Calculated properties

crystal & symmetry & functional & theoretical band gap [eV] \\
\hline
BaHCl2 & P2/m & DFT-HSE06 & 6.8 \\